Computed values

At the DFT (r2SCAN) level, interstitial nitrogen in α-aluminium oxide (in its lowest form at each charge) (remark: the same atoms are lower as another defect; a doubtful state; not checked against measurements) shows a relaxation volume (charge -3, Fermi level at the valence band top) of 18.4 Å³, a relaxation volume (charge -3, Fermi level at the conduction band bottom) of -5.5 Å³, a slope of the formation energy with tensile biaxial strain in the (001) plane (charge -3, Fermi level at the valence band top) of -769 meV/%, a slope of the formation energy with tensile strain under uniaxial stress along [100] (charge -3, Fermi level at the valence band top, minimum over orientations) of -296 meV/% and a slope of the formation energy with tensile strain under uniaxial stress along [100] (charge -3, Fermi level at the valence band top, maximum over orientations) of -241 meV/%.